Within LDA, BaIr2Sb2 (I4/mmm) is found to have a volume of 23.6 A^3/atom.